tetragonal Pd9Pt2Zn (P4/mmm) by r²SCAN -> E_form -0.1 eV per atom
orthorhombic FePCl8 (Pbcm) by r²SCAN+U+rVV10 -> mean Bader charge on iron atoms 1.61 e, mean Bader charge on phosphorus atoms 2.96 e, mean Bader charge on chlorine atoms -0.57 e
tetragonal Hf4GaP (I422) by r²SCAN -> interband imaginary permittivity ε″ at 0.5 eV 46, interband imaginary permittivity ε″ at 0.75 eV 29, interband imaginary permittivity ε″ at 1 eV 26, interband imaginary permittivity ε″ at 1.25 eV 22, interband imaginary permittivity ε″ at 1.5 eV 19, interband imaginary permittivity ε″ at 2 eV 16
tetragonal BaCo2Si2 (I4/mmm) by r²SCAN -> plasma frequency 3.02 eV, rms band velocity at the Fermi level 4.72 ×10⁵ m/s, bulk resistivity × electron mean free path 26.2 ×10⁻¹⁶ Ω m², smallest principal plasma frequency 2.70 eV, largest principal plasma frequency 3.58 eV, resistivity × MFP along the best axis 20.4 ×10⁻¹⁶ Ω m²
Mg3RhIn4 (I4/mmm) by r²SCAN -> mean Bader charge on magnesium atoms 1.49 e, mean Bader charge on rhodium atoms -1.12 e, mean Bader charge on indium atoms -0.84 e
tetragonal Sc5Sn2As (I4/mcm) by r²SCAN -> plasma frequency 2.23 eV, rms band velocity at the Fermi level 2.32 ×10⁵ m/s, bulk resistivity × electron mean free path 25.4 ×10⁻¹⁶ Ω m², smallest principal plasma frequency 1.75 eV, largest principal plasma frequency 2.43 eV, resistivity × MFP along the best axis 22.7 ×10⁻¹⁶ Ω m²
triclinic FeHfF6 (P-1) by r²SCAN+U -> nearest-neighbour Hf–F distance 2.00 angstrom, nearest-neighbour Fe–F distance 2.03 angstrom
rhombohedral NiSc7Cl12 (R-3) by r²SCAN -> C15 -1.8 GPa
tetragonal Zr2TaMo (P4mm) by r²SCAN -> plasma frequency 5.04 eV, rms band velocity at the Fermi level 3.98 ×10⁵ m/s, bulk resistivity × electron mean free path 8.29 ×10⁻¹⁶ Ω m², smallest principal plasma frequency 4.00 eV, largest principal plasma frequency 5.49 eV, resistivity × MFP along the best axis 6.82 ×10⁻¹⁶ Ω m²
rhombohedral Pt3AlO8 (R-3m) by r²SCAN+rVV10 -> bulk modulus 88 GPa
trigonal Ag3Co(CN)6 (P-31m) by r²SCAN -> energy offset between the first and second valence bands 0.00 eV
tetragonal Ti2AgZn3 (P4/mmm) by r²SCAN -> plasma frequency 4.36 eV, rms band velocity at the Fermi level 5.05 ×10⁵ m/s, bulk resistivity × electron mean free path 13.9 ×10⁻¹⁶ Ω m², smallest principal plasma frequency 2.94 eV, largest principal plasma frequency 4.92 eV, resistivity × MFP along the best axis 11.2 ×10⁻¹⁶ Ω m²
monoclinic Ti4V2Ga3 (C2/m) by r²SCAN (remark: With all its spins parallel, the crystal lies 79 meV per spin above this order in r2SCAN, which is far less than in the model. So its spins don't follow the model, and none of these values can be relied on) -> average spin moment m_s per V site including the moments it induces 2.01 μ_B
LaAgMgFeO6 (Pc) by r²SCAN+U -> principal EFG component V_zz at the Ag site -5.00 ×10²¹ V/m², Ag quadrupolar asymmetry parameter η_Q 0.30, principal EFG component V_zz at the La site 14.7 ×10²¹ V/m², La quadrupolar asymmetry parameter η_Q 0.18, magnitude of C_Q(La) 73.4 MHz, position of the highest-frequency peak in the lanthanum NQR spectrum 15.7 MHz
Cs2PbCu2Cl6 (C2/m) by r²SCAN+rVV10 -> m_e* 0.39 m_0
RbK2Cu2Cl7 (I4/mmm) by HSE -> calculated energy band gap 0.2 eV